formula; space group; system; method; remark; result
hydroxyl-terminated monoclinic HfO₂(-111) with 2.3 terminal and 2.3 bridged OH per nm²; -; "band of the rock of CH2 bonded to C and S (mixed with the rock of CH3 bonded to C; one mode per cell) at the reacting site after the step OH* + EtSH → SEt* + H2O, 1.3 nm² per periodic cell"; DFT-PBEsol; "not checked against measurements; the product may have lower forms; rough, from few k-points"; IR intensity per cell summed over both in-plane directions 6.7 km/mol
amorphous InGaZnO4; -; "Ga atom (bonded to 4 O; 2.63 Å from the defect) at an O vacancy (charge +2; the missing O was bonded to 2 Ga and 1 Zn; nearest metals Ga at 2.1 Å, Zn at 2.2 Å, Ga at 2.6 Å, Zn at 3.0 Å and In at 3.2 Å)"; DFT-r2SCAN; "such values missed their lab check; a learned potential made the glass"; "nuclear quadrupole coupling constant C_Q of ⁷¹Ga 18.1 MHz; EFG asymmetry parameter η 0.32"
single Ta adatom on 4H-SiC(0001), with one H on each top Si atom; -; with any surface reaction taken into account; HSE06+D3(BJ)//r2SCAN+rVV10; "the same calculation in r2SCAN+rVV10 missed its lab check; it reacts with the surface, and a lower structure may well be missing"; binding energy relative to the free atom (positive = bound) 3.94 eV
amorphous In-Ga-Zn-O (In:Ga:Zn = 1:2:1); -; In atom (bonded to 6 O at 2.10 to 2.42 Å), undefected host, quenched structure no. 3; LAK on r2SCAN geometries; "such values missed their lab check, which had only other elements; a learned potential made the glass; the sign means little, as η is near 1"; ¹¹⁵In nuclear quadrupole coupling constant (C_Q) 94 MHz
interstitial Pb in amorphous Si₃N₄; -; in the 0 charge state, mean over the most stable site of each cell; HSE06 on r2SCAN geometries; "not checked against measurements; a learned potential made the glass; the guest binds to a flaw of the glass in some cells"; solution energy relative to a free lead atom -0.88 eV
zinc-blende-type ZnO alloyed with Mg at a cation fraction of 25%; -; stress-free, Zn₃₆Mg₁₂O₄₈ SQS supercell, one configuration; DFT-r2SCAN; not checked against measurements; lattice constant a 4.554 angstrom
the aqueous cleavage of the Zn-O bond of Zn(OH)(H2O)2-OZn(OH)(H2O)2 (a cluster model of an oxide of In, Ga, Zn or Sn, such as IGZO or ITO) by H2SO4; -; 3 further explicit waters, etchant at 1 mol/L, its parts already together, a path on which the metal first binds the new group; r2SCAN-D4/SMD//B3LYP-D4; "this method missed its lab check; the change with temperature is unreliable; the metal has fewer neighbors than in many solids, so may react far more easily than its film; the metal may hold too few waters; ωB97M-V's barriers on metals are below measured ones; forms with a further bridge, which can be much lower, were left out"; "log10 of the per-bond transition state theory rate in s⁻¹ at 80 °C with 1 M preformed etchant complex 7.7; log10 of the per-bond transition state theory rate in s⁻¹ at 160 °C with 1 M preformed etchant complex 8.6"
LiTl; Pm-3m; r2SCAN structure; LAK + Boltzmann transport with a constant mean free path; not checked against measurements; "transverse ordinary magnetoresistance Δρ/ρ_0 (three-axis mean, B × mean free path = 100 T·nm) 0.98 %; transverse ordinary magnetoresistance Δρ/ρ_0 (three-axis mean, B × mean free path = 1000 T·nm) 28 %; ordinary (orbital) longitudinal magnetoresistance averaged over three axes at a field–mean-free-path product of 100 T nm 0.58 %; ordinary (orbital) longitudinal magnetoresistance averaged over three axes at a field–mean-free-path product of 1000 T nm 16 %"
the aqueous reaction HF + GeH(SiH3)3 → GeF(SiH3)3 + H2; -; undissociated molecules at 1 mol/L in pure water, no explicit solvent; DLPNO-CCSD(T)/CBS//B3LYP-D4 plus ωB97M-V/SMD solvation; "checked against only a few measurements; the continuum hydrates HF too weakly"; free energy of reaction ΔG_r (T = 25 °C) -5.6 kJ mol⁻¹
aqueous etch step in which H2O, aided by the F⁻ ion, breaks the Si-O bond of the SiO₂ model cluster Si(OSiH₃)F₂-OSiH₃; -; 3 additional explicit water molecules, 1 M etchant, associative mechanism; PBE0-D3(BJ)/SMD//B3LYP-D4; this method missed its lab check; Gibbs free energy of the product complex relative to the separated reactants at 25 °C 20.7 kJ mol⁻¹
gaseous Fe(C4H6)(CO)3⁻; -; doublet, rearranged, anion of: (butadiene)tricarbonyliron; ωB97X-D3(BJ); -; zero point energy (ZPE) 3.023 eV
gas-phase dissociative electron attachment e⁻ + i-C3F7CN → CF3CFCN + CF3⁻; -; parent molecule: heptafluoroisobutyronitrile; r2SCAN-D4//ωB97X-D3(BJ); not checked against measurements; 0 K thermochemical limit for the reaction 1.49 eV
fragmentation of gas-phase In(NH₂)₃⁺ to NH₂⁺ and neutral In(NH₂)₂; -; -; ωB97M-V//ωB97X-D3(BJ); not checked against measurements; dissociation energy D_0 5.77 eV
Ru; P63/mmc; I2 stacking fault on (0001), under 2% tensile biaxial strain in the plane; DFT-r2SCAN; rough; normal displacement across the fault (positive for expansion) 0.09 angstrom
TlMo3Te3; P63/m; r2SCAN structure; HSE06 + Boltzmann transport with a constant relaxation time; "the same calculation in r2SCAN missed its lab check on Hall coefficients for a constant mean free path; without dispersion, so weakly bound layers or chains may lie too far apart; its Fermi surface is small, so slight doping could change this greatly; this method found a gap on its coarse mesh, which may be false; a component's sign depends on the scattering that is assumed; so anisotropic that a polycrystal's value can lie far from the mean; numerically unsure, as it hardly conducts in one direction"; "low-field Hall coefficient R_0 for H ∥ a at T = 295 K 20.7 ×10⁻¹⁰ m³/C; ordinary weak-field Hall coefficient at 295 K with the field along the c axis (negative for electron-like carriers) -1720 ×10⁻¹⁰ m³/C; orientation-averaged normal Hall coefficient at 295 K (low field, negative for n-type conduction) -561 ×10⁻¹⁰ m³/C"
Mo(NH₃)Br₂* dissociation to Mo(NH₃)Br* and Br* on the Mo/N termination of β-Mo₂N(001); -; -; rev-vdW-DF2; this method puts whole depositions too far uphill; reaction energy with each species adsorbed separately 0.09 eV
clean Si(001)-2×1, strained by −1.5% in its plane; -; reaction AsH3(g) → AsH2* + H* (dissociative adsorption) at the two atoms of one dimer (bare Si and bare Si), 2.29 nm² cell; RPBE//r2SCAN+rVV10; r2SCAN+rVV10 missed its lab check on barriers; "activation barrier from the adsorbed state 0.55 eV; relative energy of the transition state (zero = separated reactants) 0.14 eV; barrier for the reverse reaction 1.95 eV"
NiSi; Pnma; free-standing 1.34 nm thick (010) film, 8 atomic layers; PBEsol on rescaled r2SCAN geometries; not checked against measurements; "formation energy per atom relative to the parent bulk crystal at 0 K 0.237 eV/atom; energy relative to bulk, normalised to the nominal surface area (T = 0 K) 2.14 J m-2"
gaseous Si(CH3)2(N(CH3)2)(OB(OSiH3)2); -; -; ωB97X-D3(BJ); -; dipole moment μ 1.04 D
the reaction CH3C(CH2)(CH3)N* → CH3C(CH2)CH3* + N* on Mo(111); -; -; RPBE//rev-vdW-DF2; not checked against measurements; reaction energy with each species adsorbed separately -0.64 eV
the gas-phase dissociative electron attachment e⁻ + MeOH → CH3 + OH⁻; -; parent molecule: methanol; PBE0-D3(BJ)//ωB97X-D3(BJ); not checked against measurements; 0 K thermochemical limit for the reaction 2.23 eV
AuCu3-type YSn₃; Pm-3m; -; r2SCAN + Boltzmann transport; "this method missed its lab check; the phonons aren't converged; the mean free path is too short for Boltzmann transport to be reliable"; "phonon-limited electron mean free path at 295 K, calculated as ρλ divided by the phonon-limited resistivity 3.24 nm; current-weighted electron MFP at 295 K 3.54 nm"
isolated neutral Mg–Lu diatomic system; -; lowest electronic state found, relative to the separated-atom limit; scalar-relativistic Hartree-Fock; not checked against measurements; "interaction energy at a separation of 0.25 Å 8129.4 eV; interaction energy at a separation of 0.3 Å 5181.4 eV; interaction energy at a separation of 0.35 Å 3429.7 eV; interaction energy at a separation of 0.4 Å 2370.0 eV; interaction energy at a separation of 0.45 Å 1692.7 eV; interaction energy at a separation of 0.5 Å 1232.7 eV"
the aqueous equilibrium [Sn(H2O)5]²⁺ + HPO4²⁻ ⇌ [Sn(HPO4)(H2O)3] + 2 H2O; -; ligand, in any protonation state: phosphate; LC-ωPBE-D3(BJ)/SMD//B3LYP-D4 with no outer waters; "the same calculation in ωB97M-V/SMD missed its lab check; the method's mean absolute error on like measurements is 8.8 log units"; log stability constant (log₁₀ K) at 25 °C 22.0
the gas-phase reaction Si(CH3)3(OC(CH3)(CHC(CH3)(O))) → Si(CH3)3(OC(CH2)(CHC(CH3)(O))) + H; -; -; CCSD(T)//PBE0-D3(BJ); not checked against measurements; molar enthalpy of reaction at 298 K 370.5 kJ mol⁻¹
dissociative electron attachment to gas-phase SnCl₃(O₂CH) producing SnCl₃⁻ and O₂CH; -; -; B2GP-PLYP-D3(BJ)//ωB97X-D3(BJ); not checked against measurements; 0 K thermochemical limit for the reaction -0.40 eV
antiperovskite Sc₃InC; Pm-3m; after r2SCAN structural relaxation; r2SCAN + spin-orbit coupling + Boltzmann transport with a constant mean free path; "not checked against measurements; its Fermi surface is small, so slight doping could change this greatly"; "transverse ordinary magnetoresistance Δρ/ρ_0 (three-axis mean, B × mean free path = 100 T·nm) 5.0 %; transverse ordinary magnetoresistance Δρ/ρ_0 (three-axis mean, B × mean free path = 1000 T·nm) 190 %; ordinary (orbital) longitudinal magnetoresistance averaged over three axes at a field–mean-free-path product of 100 T nm 1.5 %; ordinary (orbital) longitudinal magnetoresistance averaged over three axes at a field–mean-free-path product of 1000 T nm 13 %"
CoH(PF₃)* → Co(PF₃)* + H* on Al/Co-terminated CoAl(110); -; -; harmonic transition-state theory on optB88-vdW//rev-vdW-DF2; "the same calculation in rev-vdW-DF2 missed its lab check on barriers; the program warned about an electronic state"; common logarithm of the rate constant of the back reaction in s⁻¹ per site, at 300 °C and unit coverages 11.4
amorphous In-Ga-Zn-O (In:Ga:Zn = 1:3:2); -; O atom (bonded to 1 In, 1 Ga and 1 Zn at 1.82 to 2.16 Å), undefected host, quenched structure no. 3; LAK on r2SCAN geometries; "such values missed their lab check; a learned potential made the glass"; NQCC C_Q for ¹⁷O 4.54 MHz
diamond-cubic Ge; -; substitutional Bi dopant, q = +1, defect density 1×10²⁰ cm⁻³, without phonon-carrier scattering; r2SCAN + T-matrix and Boltzmann transport; this method missed its lab check on dopants that give free carriers; "phonon thermal conductivity at room temperature with the defect's mass mismatch but unchanged force constants 38.2 W m-1 K-1; phonon thermal conductivity at room temperature with defect-induced force-constant changes but no mass difference 52.3 W m-1 K-1"
O interstitial near the o-HfO₂(100)/a-SiO₂ interface; -; 1.3 Å into the amorphous SiO2 from interface 1, bonded to 1 O + 1 Si at charge 0, bonded to 1 Hf + 1 Si at charge -2; DFT-HSE06; "one site in one model; a metastable level; this method missed its lab check"; "(0/-1) charge transition level above the VBM of orthorhombic HfO₂ 2.81 eV; transition level below conduction band of orthorhombic HfO2 (0/-1) 3.22 eV; thermodynamic transition level ε(0/-1) relative to the valence band maximum of amorphous SiO₂ 3.35 eV; conduction band minimum of amorphous SiO₂ minus the (0/-1) charge transition level 4.12 eV; (-1/-2) charge transition level above the VBM of orthorhombic HfO₂ 1.54 eV; transition level below conduction band of orthorhombic HfO2 (-1/-2) 4.50 eV"
reaction CH₃CHCH₂(a) → CH₃CHCH(a) + H(a) on δ-Ni₂Si(100), Ni termination, b < a < c axis convention; -; -; RPBE//rev-vdW-DF2; -; "forward activation barrier from the adsorbed reactant 1.06 eV; transition-state energy relative to the gas-phase reactant 0.44 eV"